Computed values

When a free-standing (011) film of 6 cation layers cut from polar orthorhombic (Pca21) HfO2 (polar axis c, with 1 × (F⁻ added on the positive face and O replaced by F on the negative face) per 37 Å² cell) is calculated with r²SCAN on r²SCAN+rVV10 geometries (remark: not checked against measurements; the bare film is only metastable), the energy change from the bare film (per pair of charges put on the faces, taking up HF and giving off H2O, negative if favorable) is -4.359 eV.
When a-HfO2/a-SiO2 interface with a nearby oxygen vacancy (0.6 Å into the amorphous HfO2 from interface 2, total charge +2, reaction: H in the O vacancy + H on a nearby anion → the vacancy + H2) is calculated with HISS (remark: one path at one site in one model; may include a change elsewhere in the stack; the reactants have a lower arrangement; not checked against measurements), the forward barrier is 1.48 eV.
We ran r²SCAN ΔSCF on r²SCAN+rVV10 geometries on a Sb atom (in C4H12N2Sb; bonded to 2 N, and to O of the surface) of the adsorbed product of the step O-H* + Sb(NMe2)3 → O-Sb(NMe2)2* + HNMe2 on hydroxylated α-Al2O3(0001), with 15.3 bridging OH per nm² (coverage 0.73 per nm²) (remark: its lab check passed, but had no case like this; its calibration, in a metal, may not carry over; the product may have lower forms; less sure, as electrons probably drifted into a level that the hole pulls down) and found that its core-level Sb 3d5/2 binding energy (from the vacuum level of the adsorbate-free surface, calibrated to one measured line) is 534.03 eV.
When a Ga atom (bonded to 2 O at 1.83 to 2.06 Å and 2 N at 1.90 Å; 2.0 Å from the defect's centre; 0.8 Å into the GaN from the interface at the Ga face (0001) of GaN) at an N vacancy (charge +3; 1.3 Å into the GaN from the interface at the Ga face (0001) of GaN) in a stack of SiO2 on the polar faces of GaN is calculated with HSE06 ΔSCF (remark: atoms' shifts narrowly missed their lab check; one small model of the interface; includes a wider rearrangement of the stack; atoms move off their sites; not converged with the cell's size), the core-level Ga 2p binding-energy shift (relative to the same atom without the defect) is 2.17 eV.
When an O atom (bonded to 3 In and 1 Ga; 2.58 Å from the defect) at an O vacancy (charge 0; the missing O was bonded to 1 In and 2 Ga; nearest metals Ga at 1.5 Å, In at 1.9 Å, Ga at 2.4 Å, In at 3.2 Å and Ga at 3.6 Å) in non-crystalline In-Ga oxide of metal composition In:Ga = 1:2 is calculated with HSE06 on r²SCAN geometries (remark: such values missed their lab check; a learned potential made the glass), the quadrupole coupling C_Q of ¹⁷O is 3.88 MHz.
We ran HSE06 on r²SCAN geometries on an O atom (bonded to 2 Ga and 1 Zn; 2.93 Å from the defect) at interstitial H (charge -1; as H on metal; nearest metals In at 1.7 Å, Ga at 2.6 Å, In at 2.7 Å, Ga at 2.8 Å and Zn at 2.8 Å) in a-In–Ga–Zn–O with cation ratio In:Ga:Zn = 1:4:1 (remark: such values missed their lab check; a learned potential made the glass; usually not the lowest form at this charge) and found that its quadrupole coupling C_Q of ¹⁷O is 6.31 MHz.
We ran r²SCAN ΔSCF on r²SCAN+rVV10 geometries on a surface Co atom (bonded to 9 Co, and to Cl of the adsorbate; 0.1 Å above the adsorbate-free surface's top heavy atom; one of 3 alike) beside the adsorbed product of the step MoO2Cl2 → MoO2Cl* + Cl* on bare (0001)-oriented cobalt surface (at a coverage of 1.19/nm²) (remark: its lab check passed, but had no case like this; its calibration, in a metal, may not carry over; the product may have lower forms; about the mean of a spin-split line) and found that its core-level Co 2p3/2 binding energy (from the Fermi level, calibrated to one measured line) is 778.26 eV.
When the gas-phase dissociative ionization e⁻ + NbCl4(NHtBu) → NbCl4 + NHtBu⁺ (rearranged) + 2 e⁻ is calculated with B2GP-PLYP-D3(BJ)//ωB97X-D3(BJ) (remark: not checked against measurements), the thermochemical threshold energy at 0 K is 7.81 eV.
When Cl diffusion along the Σ11 (332)[1-10] symmetric tilt grain boundary in fcc Cu is calculated with r²SCAN (remark: this method missed its lab check), the energy of the substitutional Cl above the most stable state of Cl there is 0.00 eV, the energy of the pair of substitutional Cl and a vacancy on Cu sites above the most stable state of Cl there is 0.16 eV and the energy of the Cl interstitial or interstitialcy above the most stable state of Cl there is 0.60 eV.
When an added nitrogen atom in amorphous Ta75Si25 (mean across supercells) is calculated with r²SCAN on a learned potential's geometries (remark: a learned potential made the glass; too high, as those sites weren't relaxed in DFT), the median energy of its other sites above the most stable is 2.31 eV.
We ran HSE06 ΔSCF on an N atom (bonded to 3 Si at 1.75 to 1.77 Å; 3.6 Å from the defect's centre; 0.9 Å into the 4H-SiC from the interface) at interstitial H (charge -1; 3.8 Å into the 4H-SiC from the interface) in a stack of nitrided SiO2 layer on (11-20)-oriented 4H-SiC (remark: atoms' shifts narrowly missed their lab check; one small model of the interface) and found that its core-level N 1s binding energy (from the valence band maximum of 4H-SiC, calibrated to one measured line) is 395.50 eV.
We ran HSE06 on a vacant O site near the interface of the Al2O3/SiO2 stack on the (001) face of Si (2.2 Å into the amorphous SiO2 from interface 3, the second interface of SiO2 with Al2O3, at a site bonded to 1 Al + 1 Si, Fermi level at the VBM of Si, against O2 molecules) (remark: one site in one model; not checked against measurements) and found that its formation energy (charge +2) is 6.59 eV, its formation energy (charge +1) is 6.61 eV and its formation energy (charge 0) is 5.30 eV.
When the reaction Al(EtCp)(CH3)* → Al(CH3)* + (EtCp)* on Al-terminated NiAl(100) is calculated with rev-vdW-DF2 (remark: this method missed its lab check; an adsorbate's ring lies on the surface, and has nearly left its metal), the activation barrier from the adsorbed reactant is 0.37 eV.
We ran ωB97M-V/SMD//B3LYP-D4 on the aqueous cleavage of the Si-C bond of SiF3-CH2SiH3 (a cluster model of SiC or SiCO) by water (helped by ethylenediamine) (3 additional explicit water molecules, 1 M etchant, associative mechanism) (remark: this method missed its lab check) and found that its Gibbs energy of the product complex relative to the separated reactants (25 °C) is -118.8 kJ/mol.
We ran HSE06 at r²SCAN's lattice on B on Ga's site next to In on Ga's site in wurtzite GaN (P63mc) (charge +1, C1 symmetry, local vibrational mode: the highest of 9) and found that its harmonic wavenumber is 994 cm-1.
When an ordered monolayer of the amine C10H6F17N (R-NH2 → RNH2*, R = 1H,1H,2H,2H-perfluorodecyl) on bare (0001)-oriented rhenium surface (Γ = 3.81 molecules nm⁻², 1/cell) is calculated with optB88-vdW on rev-vdW-DF2 geometries (remark: not checked against measurements; noisy by about 0.05 eV), the work function of the uncoated surface is 5.26 eV.
When Rh on Sn's site in rutile SnO2 (P42/mnm) (in its lowest form at each charge) is calculated with DD-r²SCAN (remark: not checked against measurements), the relaxation volume (charge +1, Fermi level at the valence band top) is -5.8 Å³ and the relaxation volume (charge +1, Fermi level at the conduction band bottom) is 2.8 Å³.
When orthorhombic Hf0.5Zr0.5O2 (Pbcn, nonpolar) doped with 3.12 cation% Sc and 1.56 anion% F (σ = 0, single SQS configuration, Zr16Hf15ScO63F) is calculated with HSE06 on r²SCAN+rVV10 geometries (remark: not checked against measurements), the calculated band gap (counting any defect levels) is 6.2 eV.
When tetragonal (P42/nmc) HfO2 with Ba on 6.25% of the cation sites and compensating vacancies on 3.12% of the O sites (clamped to the polar phase's (111) plane at +2% biaxial strain, in its own lowest orientation, one quasi-random Hf30Ba2O62 cell) is calculated with r²SCAN+rVV10 (remark: the tetragonal cell is distorted, and is tetragonal only on average), the volume per cation site is 34.62 Å³ and the mean in-plane stress (positive if tensile) is 4.9 GPa.
When a Fe atom (in C4FeO4; bonded to 4 C, and to O of the surface) of the adsorbed product of the step Fe(CO)5 → Fe(CO)4* + CO on α-cristobalite SiO2(101) surface with 4.9 single silanol groups per nm² (at a coverage of 0.61/nm²) is calculated with PBEsol ΔSCF on r²SCAN+rVV10 geometries (remark: its lab check passed, but had no case like this; its calibration, in a metal, may not carry over; the product may have lower forms; less sure, as electrons probably drifted into a level that the hole pulls down; less sure for a transition metal in a compound), the core-level Fe 2p3/2 binding energy (from the vacuum level of the adsorbate-free surface, calibrated to one measured line) is 714.57 eV.
We ran rev-vdW-DF2 on Al(Me-amd)(CH3)2 on the Al-terminated Ni2Al3(10-11) surface (Me-amd: N,N'-dimethylacetamidinate) and found that its shortest bond from adsorbate N to surface Al is 2.01 Å, its shortest bond from adsorbate C to surface Al is 2.05 Å, its longest Al-C bond length within the adsorbate is 2.47 Å, its Al-N bond length within the adsorbate is 1.98 Å, its longest C-N bond length within the adsorbate is 1.56 Å and its C-C bond length within the adsorbate is 1.52 Å.
When the reaction Zn-O + CH3OH → Zn-OCH3 + H-O of one molecule with one Zn-O bond in amorphous InGaZnO4 (at one 1.99 Å bond picked as typical, with the attacked Zn bonded to 5 O, and the leaving O to 3 Zn and 1 Ga at angles of 101°, 105° and 132° to the bond, with the molecule beside it, before it reacts) is calculated with r²SCAN+rVV10 (remark: a learned potential made the glass; other bonds change too), the distance from the attacked Zn to the leaving O is 2.26 Å, the distance from the attacked Zn to the molecule's O is 2.04 Å, the distance from the molecule's O to the transferred H is 1.07 Å and the distance from the leaving O to the transferred H is 2.27 Å.
We ran HSE06-D3(BJ)//r²SCAN+rVV10 on the reaction O-H* + SiH3(NiPr2) → O-SiH3* + HNiPr2 (first ligand exchange) on hydroxylated monoclinic ZrO2(-111) with 2.3 terminal OH, 2.3 bridging OH and 2.3 H2O per nm² (1.33 nm² surface cell) (remark: r2SCAN+rVV10 missed its lab check on barriers; other bonds change too) and found that its activation barrier (from the adsorbed state) is 0.12 eV, its transition-state energy (relative to the separated reactants) is -1.29 eV and its reverse barrier (from the adsorbed products) is 0.43 eV.
We ran HSE06 on a substitutional Au atom adjacent to a substitutional Ga atom in Si (charge 0, spin 1, about C3v symmetry, nucleus: Si with 4 Si at 2.34 to 2.36 Å, 3.91 Å from the atom with the most spin, mean of 6 alike) (remark: the ground state is unsure) and found that its net spin on the atom (in its Voronoi cell) is 0.036 electrons, its net s spin on the atom (in its PAW sphere) is 0.001 electrons, its net p spin on the atom (in its PAW sphere) is 0.010 electrons and its net d spin on the atom (in its PAW sphere) is 0.004 electrons.